* Sb2AsPO8 (space group Pm): r2SCAN (remark: doubtful: it includes the strain energy of another functional's geometry) mixing energy relative to SbAsO4 and SbPO4 in the P21/m structure 5.836 meV per atom